Calculated properties

When the etch step *WBr2 + *Br → WBr3(g) (the W is an adatom, and takes Br from the terrace) on (110) surface of tungsten carrying 3.5 Br per nm² on the terrace (1.13 nm² slab cell) is calculated with transition-state theory on RPBE//r²SCAN+rVV10 (remark: not checked against measurements; the products lie above the transition state), the log10 of the rate constant of crossing the barrier in s⁻¹ (25 °C) is -3.5, the log10 of the rate constant of crossing the barrier in s⁻¹ (250 °C) is 3.4 and the log10 of the rate constant of crossing the barrier in s⁻¹ (600 °C) is 7.1. When the Cl-O pair (Cl on Cu's site and interstitial O) in Cu (Fm-3m) (108-site supercell, 3.02 Å apart, sharing no host neighbours, O beside 6 Cu) is calculated with r2SCAN meta-GGA, the change in the relaxation volume on pairing is -0.1 Å³, the largest displacement of a host atom is 0.29 Å, the Bader charge of Cl is -0.60 e, the shortest Cl-Cu distance is 2.48 Å, the displacement of Cl off the lattice site is 0.18 Å and the Bader charge of O is -1.14 e. We ran ωB97M-V/C-PCM//B3LYP-D4 on Ge–Si bond cleavage in GeH3-SiH3 (a cluster model of SiGe) by OH⁻ in aqueous solution (direct mechanism with no adduct intermediate, 3 additional explicit waters, etchant concentration 1 mol/L) (remark: this method missed its lab check) and found that its Gibbs energy of the reactant complex relative to the separated reactants (25 °C) is 39.8 kJ/mol, its Gibbs energy of the first transition state relative to the separated reactants (Ge-O forms and Ge-Si breaks, 25 °C) is 108.7 kJ/mol, its Gibbs energy of the intermediate relative to the separated reactants (with the bond broken and a new group on the center, 25 °C) is 95.9 kJ/mol, its Gibbs energy of the second transition state relative to the separated reactants (H transfer, 25 °C) is 102.5 kJ/mol and its Gibbs energy of the product complex relative to the separated reactants (25 °C) is 18.0 kJ/mol. We ran PBEsol (partly with r²SCAN force constants) + T-matrix on Be_Zn in zinc oxide (charge state q = 0) (remark: not checked against measurements) and found that its resonant phonon-scattering frequency is 5.3 THz. We ran HSE06 on r²SCAN geometries on an O atom (bonded to 2 In, 1 Ga and 1 Zn at 1.90 to 2.19 Å) in amorphous InGaZnO4 (cooled at 3 K/ps) (defect-free, quenched sample 3) (remark: such values missed their lab check; a learned potential made the glass; the sign means little, as η is near 1) and found that its quadrupole coupling C_Q of ¹⁷O is -2.26 MHz. When the gas-phase reaction SnMe3(CF3) → SnMe3 + CF3 is calculated with a collision-limit estimate on PBE0-D3(BJ) (remark: not checked against measurements), the log10 of an upper bound on the high-pressure rate constant in s⁻¹ (200 °C) is -11.7, the log10 of an upper bound on the high-pressure rate constant in s⁻¹ (300 °C) is -6.3 and the log10 of an upper bound on the high-pressure rate constant in s⁻¹ (400 °C) is -2.5. When the aqueous cleavage of the Si-O bond of SiF2-O in the ring SiF2O(SiH2O)2 (a cluster model of strained SiO2) by F⁻ (explicit solvation by 3 further H2O, 1 mol dm⁻³ etchant, by an associative mechanism) is calculated with ωB97M-V/C-PCM//B3LYP-D4 (remark: this method missed its lab check; the change with temperature is unreliable), the log10 of the Eyring rate per bond in s⁻¹ (80 °C, 1 mol/L of etchant) is 6.4. We ran r2SCAN meta-GGA on the N-for-O substitution in amorphous Ga-Zn oxide with 1 Ga to every 5 Zn (remark: a learned potential made the glass; not checked against measurements, and a related check on crystals missed) and found that its standard deviation over sites of the transition level (+1/-1) is 0.33 eV and its standard deviation over sites of the transition level above valence band (+1/-1) is 0.35 eV. We ran r²SCAN+rVV10 on wurtzite-structure Al0.75Sc0.25N with 6.25% cation-site occupancy by silicon and 2.08% charge-compensating metal-site vacancies (stress-free, single Al32Sc12Si3N48 special quasirandom structure, collective polarization reversal through the hexagonal-BN-like intermediate) (remark: this method missed its lab check; real films switch at far lower fields) and found that its intrinsic coercive field from the path's steepest slope (forward) is 19.1 MV/cm and its intrinsic coercive field from the path's steepest slope (backward) is 20.5 MV/cm. When Hf3Cu4Ge2 (P-62m, No. 189) (at the r2SCAN equilibrium geometry) is calculated with LAK, the mean Fermi velocity is 3.60 ×10⁵ m/s. We ran PBEsol on r²SCAN+rVV10 geometries on a free-standing (011) slab of polar orthorhombic (Pca21) HfO2 with 8 cation layers (polar axis c, in-plane lattice relaxed, with areas as cut, with 1 × (OH⁻ added on the positive face and H⁺ added on the negative face) per 37 Å² cell) (remark: not checked against measurements; sensitive to the arrangement of H) and found that its vacuum level at the polarization's positive face minus that at its negative face is 0.90 eV. We ran r²SCAN-D4//ωB97X-D3(BJ) on gaseous TaCl4(OSiH3) (name: tetrachloro(siloxo)tantalum) (remark: not checked against measurements) and found that its vertical ionization energy is 10.20 eV, its adiabatic ionization energy is 9.65 eV, its vertical electron affinity is 1.75 eV, its adiabatic electron affinity is 2.07 eV and its anion vertical detachment energy is 2.42 eV. When aqueous [Ta(C7H5O2)(OH)4(H2O)] (distorted octahedral, singlet, ligand bound by 1 carboxyl O; ligand, in any protonation state: benzoate) is calculated with B3LYP-D4/C-PCM with no outer waters, the bond length from Ta to the ligand's carboxyl O is 2.096 Å, the shortest bond length from Ta to hydroxide is 1.921 Å, the longest bond length from Ta to hydroxide is 1.949 Å and the bond length from Ta to water is 2.273 Å. When the aqueous cleavage of the Nb-N bond of NbO(OH)2-NHNbO(OH)2 (a cluster model of the oxidised surface of a nitride of Nb) by F⁻ (3 further explicit waters, etchant at 1 mol/L, a path on which the metal first binds the new group) is calculated with PBE0-D3(BJ)/SMD//B3LYP-D4 (remark: this method missed its lab check; the vibrations don't confirm a saddle; includes the metal's uptake of water; the metal may hold too few waters; forms with a further bridge, which can be much lower, were left out), the Gibbs energy of the second transition state relative to the separated reactants (Nb-N breaks, 25 °C) is -34.1 kJ/mol. When a 5-layer stack of BN in Ab Bc Cb Bc Ca stacking (sites lettered from the bottom, anions in capitals) is calculated with r²SCAN+rVV10 (remark: not checked against measurements), the interlayer binding energy (per interface) is 21.44 meV/Å², the electrostatic potential step (vacuum above minus below) is 240.7 mV and the out-of-plane 2D polarization (positive upward) is 2.131 pC/m. When tetragonal (P42/nmc) ZrO2 with Y on 3.12% of the cation sites, Sc on 3.12% of the cation sites and compensating vacancies on 1.56% of the O sites (stress-free, one quasi-random Zr30YScO63 cell) is calculated with r2SCAN meta-GGA (remark: not checked against measurements), the mean optical permittivity is 5.02.